DFT results

Compound & Symmetry & System & Theory & Remark & Result \\
\hline
Zr2MnIn2S6 & C2/m & - & DFT (r2SCAN) & not the ground state & electron effective mass 0.66 mₑ \\
Co2RuLa & R3m & (11-20) facet, 8.3 Å film & DFT-PBEsol & - & electronic density of states near the Fermi level (within about 0.2 eV) 1.260 states/eV per atom; spin polarization ratio near the Fermi energy -51.25 %; largest single-site spin moment (m_max) 1.267 μB \\
SnNb2 & I4/mmm & (001) facet, 9.1 Å film & HISS & - & electronic density of states near the Fermi level (within about 0.2 eV) 0.696 states/eV per atom \\
InZnPS & R3m & (11-20) facet, 16.0 Å film & r2SCAN+D3(BJ) & - & γ_surf 0.69 J/m2 \\
AgMoCl6 & R-3 & Ta_Mo center, 1 in 4 & DFT-PBEsol & - & electronic density of states near the Fermi level (within about 0.4 eV) 0.389 states/eV per atom; spin polarization ratio near the Fermi energy 70.75 %; net spin magnetic moment per cell 2.999 μB; largest single-site spin moment (m_max) 0.844 μB \\
Al4AgYGe2 & R-3m & (11-20) facet, 10.5 Å film & MACE-MPA-0 (machine-learned potential) & - & γ_surf 0.84 J/m2 \\
TaSnSSe3 & P3m1 & neutral Sn-on-Ta antisite, 24-atom cell & rev-vdW-DF2 & - & electronic density of states near the Fermi level (within about 0.4 eV) 0.260 states/eV per atom \\
Zn2MgSSe2 & I-4m2 & (100) facet, 9.9 Å film & r2SCAN-L & - & calculated energy gap 2.44 eV \\
rubidium copper trichloride (RbCuCl3) & I4/mmm & (100) facet, 10.2 Å film & MACE-MPA-0 (machine-learned potential) & - & γ_surf 0.08 J/m2 \\
K2Sb2SeTe3 & P1 & neutral Se_Sb center (site 1 of 2), 32-atom cell, from the pure elements & DFT (r2SCAN) & - & defect formation energy 1.32 eV \\
Al5NiPt2Ru2 & P4/mmm & (110) facet, 8.6 Å film & DFT (r2SCAN) & - & work function φ 4.88 eV \\
MgK2GeS4 & I-42m & (100) facet, 3.8 Å film & mBEEF & doubtful: it includes the strain energy of another functional's geometry & γ_surf 0.26 J/m2 \\
InAuZr & P63mc & W_Zr center, 1 in 12 & DFT (r2SCAN) & - & energy of substitution 3.81 eV \\
IrTaCa & P4/nmm & (101) facet, 7.5 Å film & DFT-PBEsol & - & work function φ 3.73 eV \\
AuRbSe & Cmcm & (100) facet, 13.5 Å film & HISS & - & calculated direct gap E_g,dir 2.904 eV \\
SnInPt4Ba2 & P-3m1 & neutral Sn_Pt center (next to 3 Pt and 3 Sn), 32-atom cell & hybrid DFT (HSE06) & - & electronic density of states near the Fermi level (within about 0.4 eV) 0.359 states/eV per atom \\